{"formula": "GdZnAsO", "sg": "P4/nmm", "xc": "r²SCAN", "cutoff MFP giving half of the total lattice thermal conductivity at 300 K by the BTE with the r2SCAN meta-GGA [nm]": 20.1, "four-phonon scattering rate of heat-carrying phonons normalized to their total rate at 300 K (Boltzmann equation, r2SCAN functional) [%]": 8.0}
{"formula": "Mn3OF5", "sg": "C2/m", "xc": "r²SCAN", "cutoff MFP giving half of the total lattice thermal conductivity at 300 K by the BTE with the r2SCAN meta-GGA [nm]": 13.4, "four-phonon scattering rate of heat-carrying phonons normalized to their total rate at 300 K (Boltzmann equation, r2SCAN functional) [%]": 10.3}
{"formula": "BaFe2OS2", "sg": "Pmmn", "xc": "r²SCAN", "cutoff MFP giving half of the total lattice thermal conductivity at 300 K by the BTE with the r2SCAN meta-GGA [nm]": 47.1, "four-phonon scattering rate of heat-carrying phonons normalized to their total rate at 300 K (Boltzmann equation, r2SCAN functional) [%]": 6.8}
{"formula": "yttrium gallium telluride (Y3GaTe2)", "sg": "Immm", "xc": "r²SCAN", "cutoff MFP giving half of the total lattice thermal conductivity at 300 K by the BTE with the r2SCAN meta-GGA [nm]": 32.5, "four-phonon scattering rate of heat-carrying phonons normalized to their total rate at 300 K (Boltzmann equation, r2SCAN functional) [%]": 13.2}
{"formula": "guanajuatite (Bi2Se3)", "xc": "r2SCAN+rVV10", "cutoff MFP giving half of the total lattice thermal conductivity at 300 K by the BTE with the r2SCAN meta-GGA [nm]": 14.7, "isotope-pure κph at T = 300 K, averaged over directions (BTE, r2SCAN) [W m⁻¹ K⁻¹]": 0.92, "four-phonon scattering rate of heat-carrying phonons normalized to their total rate at 300 K (Boltzmann equation, r2SCAN functional) [%]": 8.0, "lattice contribution to the thermal conductivity at 300 K, maximized over direction (Boltzmann equation, r2SCAN functional) [W m⁻¹ K⁻¹]": 1.45}
{"formula": "InSiS3", "sg": "P-31m", "xc": "r2SCAN+rVV10", "cutoff MFP giving half of the total lattice thermal conductivity at 300 K by the BTE with the r2SCAN meta-GGA [nm]": 94.4, "four-phonon scattering rate of heat-carrying phonons normalized to their total rate at 300 K (Boltzmann equation, r2SCAN functional) [%]": 6.7}
{"formula": "CuGePS", "sg": "R3m", "xc": "r²SCAN", "cutoff MFP giving half of the total lattice thermal conductivity at 300 K by the BTE with the r2SCAN meta-GGA [nm]": 177.3, "four-phonon scattering rate of heat-carrying phonons normalized to their total rate at 300 K (Boltzmann equation, r2SCAN functional) [%]": 12.0, "r2SCAN gain in phonon thermal conductivity at 300 K with all elements monoisotopic [%]": 3.41}
{"formula": "MoTeSe", "sg": "P-3m1", "xc": "r2SCAN+rVV10", "cutoff MFP giving half of the total lattice thermal conductivity at 300 K by the BTE with the r2SCAN meta-GGA [nm]": 102.3, "isotope-pure κph at T = 300 K, averaged over directions (BTE, r2SCAN) [W m⁻¹ K⁻¹]": 22.71, "four-phonon scattering rate of heat-carrying phonons normalized to their total rate at 300 K (Boltzmann equation, r2SCAN functional) [%]": 2.9}
{"formula": "NaCuTiS3", "sg": "Pnma", "xc": "r2SCAN+rVV10", "cutoff MFP giving half of the total lattice thermal conductivity at 300 K by the BTE with the r2SCAN meta-GGA [nm]": 17.1, "four-phonon scattering rate of heat-carrying phonons normalized to their total rate at 300 K (Boltzmann equation, r2SCAN functional) [%]": 15.0}
{"formula": "SiTeS", "sg": "P21/c", "xc": "r2SCAN+rVV10", "cutoff MFP giving half of the total lattice thermal conductivity at 300 K by the BTE with the r2SCAN meta-GGA [nm]": 22.3, "four-phonon scattering rate of heat-carrying phonons normalized to their total rate at 300 K (Boltzmann equation, r2SCAN functional) [%]": 16.2}
{"formula": "Y2IrO6", "sg": "P21/c", "xc": "r²SCAN", "cutoff MFP giving half of the total lattice thermal conductivity at 300 K by the BTE with the r2SCAN meta-GGA [nm]": 34.1, "four-phonon scattering rate of heat-carrying phonons normalized to their total rate at 300 K (Boltzmann equation, r2SCAN functional) [%]": 5.8}
{"formula": "1T-PdSe2", "sg": "P-3m1", "xc": "r2SCAN+rVV10", "cutoff MFP giving half of the total lattice thermal conductivity at 300 K by the BTE with the r2SCAN meta-GGA [nm]": 35.3, "four-phonon scattering rate of heat-carrying phonons normalized to their total rate at 300 K (Boltzmann equation, r2SCAN functional) [%]": 6.3}
{"formula": "BS", "sg": "P63/mmc", "xc": "r2SCAN+rVV10", "cutoff MFP giving half of the total lattice thermal conductivity at 300 K by the BTE with the r2SCAN meta-GGA [nm]": 284.5, "isotope-pure κph at T = 300 K, averaged over directions (BTE, r2SCAN) [W m⁻¹ K⁻¹]": 180.87, "four-phonon scattering rate of heat-carrying phonons normalized to their total rate at 300 K (Boltzmann equation, r2SCAN functional) [%]": 1.8}
{"formula": "Er2AlS", "sg": "Cmcm", "xc": "r²SCAN", "cutoff MFP giving half of the total lattice thermal conductivity at 300 K by the BTE with the r2SCAN meta-GGA [nm]": 66.2, "four-phonon scattering rate of heat-carrying phonons normalized to their total rate at 300 K (Boltzmann equation, r2SCAN functional) [%]": 13.5}
{"formula": "Cu2ZnSnTe3Se", "sg": "Cm", "xc": "r2SCAN+rVV10", "cutoff MFP giving half of the total lattice thermal conductivity at 300 K by the BTE with the r2SCAN meta-GGA [nm]": 136.3, "r2SCAN+rVV10 four-phonon scattering fraction for heat-carrying modes at 300 K [%]": 15}
{"formula": "InSbTe2", "sg": "R3m", "xc": "r2SCAN+rVV10", "cutoff MFP giving half of the total lattice thermal conductivity at 300 K by the BTE with the r2SCAN meta-GGA [nm]": 4.7, "four-phonon scattering rate of heat-carrying phonons normalized to their total rate at 300 K (Boltzmann equation, r2SCAN functional) [%]": 18.3, "increase in lattice thermal conductivity on isotopic purification at 300 K (dispersion-corrected r2SCAN) [%]": 0.21}
{"formula": "BaZn2(PO4)2", "sg": "P21/c", "xc": "r²SCAN", "cutoff MFP giving half of the total lattice thermal conductivity at 300 K by the BTE with the r2SCAN meta-GGA [nm]": 20.1, "four-phonon scattering rate of heat-carrying phonons normalized to their total rate at 300 K (Boltzmann equation, r2SCAN functional) [%]": 33.8}
{"formula": "CrP2O7", "sg": "P21", "xc": "r²SCAN", "cutoff MFP giving half of the total lattice thermal conductivity at 300 K by the BTE with the r2SCAN meta-GGA [nm]": 19.8, "four-phonon scattering rate of heat-carrying phonons normalized to their total rate at 300 K (Boltzmann equation, r2SCAN functional) [%]": 18.9, "r2SCAN gain in phonon thermal conductivity at 300 K with all elements monoisotopic [%]": 0.1}
{"formula": "aluminum selenide (AlSe)", "sg": "R3m", "xc": "r2SCAN+rVV10", "cutoff MFP giving half of the total lattice thermal conductivity at 300 K by the BTE with the r2SCAN meta-GGA [nm]": 97.5, "four-phonon scattering rate of heat-carrying phonons normalized to their total rate at 300 K (Boltzmann equation, r2SCAN functional) [%]": 10.2}
{"formula": "huntite-type NdGa3(BO3)4", "xc": "r²SCAN", "cutoff MFP giving half of the total lattice thermal conductivity at 300 K by the BTE with the r2SCAN meta-GGA [nm]": 11.2, "four-phonon scattering rate of heat-carrying phonons normalized to their total rate at 300 K (Boltzmann equation, r2SCAN functional) [%]": 21.0}
{"formula": "lutetium iron scandium oxide (LuFe2ScO6)", "sg": "P3", "xc": "r²SCAN", "cutoff MFP giving half of the total lattice thermal conductivity at 300 K by the BTE with the r2SCAN meta-GGA [nm]": 105.6, "four-phonon scattering rate of heat-carrying phonons normalized to their total rate at 300 K (Boltzmann equation, r2SCAN functional) [%]": 3.9}
{"formula": "barium aluminum nitride (Ba3Al3N5)", "sg": "C2/c", "xc": "r²SCAN", "cutoff MFP giving half of the total lattice thermal conductivity at 300 K by the BTE with the r2SCAN meta-GGA [nm]": 5.5, "four-phonon scattering rate of heat-carrying phonons normalized to their total rate at 300 K (Boltzmann equation, r2SCAN functional) [%]": 8.7}
{"formula": "scandium telluride (ScTe2)", "sg": "C2/m", "xc": "r²SCAN", "cutoff MFP giving half of the total lattice thermal conductivity at 300 K by the BTE with the r2SCAN meta-GGA [nm]": 27.9, "four-phonon scattering rate of heat-carrying phonons normalized to their total rate at 300 K (Boltzmann equation, r2SCAN functional) [%]": 9.4}
{"formula": "ordered HgSnSb1.5P0.5", "sg": "C2", "xc": "r2SCAN+rVV10", "cutoff MFP giving half of the total lattice thermal conductivity at 300 K by the BTE with the r2SCAN meta-GGA [nm]": 9.0, "four-phonon scattering rate of heat-carrying phonons normalized to their total rate at 300 K (Boltzmann equation, r2SCAN functional) [%]": 34.7}
{"formula": "Y2SiSe", "sg": "I41/amd", "xc": "r²SCAN", "cutoff MFP giving half of the total lattice thermal conductivity at 300 K by the BTE with the r2SCAN meta-GGA [nm]": 63.4, "four-phonon scattering rate of heat-carrying phonons normalized to their total rate at 300 K (Boltzmann equation, r2SCAN functional) [%]": 10.6}
{"formula": "lanthanum gadolinium oxide (LaGdO2)", "sg": "R-3m", "xc": "r²SCAN", "cutoff MFP giving half of the total lattice thermal conductivity at 300 K by the BTE with the r2SCAN meta-GGA [nm]": 87.5, "four-phonon scattering rate of heat-carrying phonons normalized to their total rate at 300 K (Boltzmann equation, r2SCAN functional) [%]": 22.7, "proportion of κ_lat remaining with grain-boundary scattering in 50 nm grains at 300 K (r²SCAN meta-GGA) [%]": 39}
{"formula": "CrPTe3", "sg": "C2/m", "xc": "r2SCAN+rVV10", "cutoff MFP giving half of the total lattice thermal conductivity at 300 K by the BTE with the r2SCAN meta-GGA [nm]": 33.0, "four-phonon scattering rate of heat-carrying phonons normalized to their total rate at 300 K (Boltzmann equation, r2SCAN functional) [%]": 10.4}
{"formula": "Ca2(O2)Cl2", "sg": "C2/m", "xc": "r2SCAN+rVV10", "cutoff MFP giving half of the total lattice thermal conductivity at 300 K by the BTE with the r2SCAN meta-GGA [nm]": 20.0, "four-phonon scattering rate of heat-carrying phonons normalized to their total rate at 300 K (Boltzmann equation, r2SCAN functional) [%]": 7.4}
{"formula": "indium selenide (InSe3)", "sg": "P1", "xc": "r2SCAN+rVV10", "cutoff MFP giving half of the total lattice thermal conductivity at 300 K by the BTE with the r2SCAN meta-GGA [nm]": 14.4, "four-phonon scattering rate of heat-carrying phonons normalized to their total rate at 300 K (Boltzmann equation, r2SCAN functional) [%]": 11.4}
{"formula": "molybdenum oxide (Mo2O3)", "sg": "R-3c", "xc": "r2SCAN+rVV10", "cutoff MFP giving half of the total lattice thermal conductivity at 300 K by the BTE with the r2SCAN meta-GGA [nm]": 80.8, "four-phonon scattering rate of heat-carrying phonons normalized to their total rate at 300 K (Boltzmann equation, r2SCAN functional) [%]": 0.9}
{"formula": "scandium thallium phosphide (Sc2TlP)", "sg": "R-3m", "xc": "r²SCAN", "cutoff MFP giving half of the total lattice thermal conductivity at 300 K by the BTE with the r2SCAN meta-GGA [nm]": 79.3, "four-phonon scattering rate of heat-carrying phonons normalized to their total rate at 300 K (Boltzmann equation, r2SCAN functional) [%]": 15.9}
{"formula": "sodium gadolinium sulfide (NaGd4S5)", "sg": "Immm", "xc": "r²SCAN", "cutoff MFP giving half of the total lattice thermal conductivity at 300 K by the BTE with the r2SCAN meta-GGA [nm]": 170.5, "four-phonon scattering rate of heat-carrying phonons normalized to their total rate at 300 K (Boltzmann equation, r2SCAN functional) [%]": 14.3}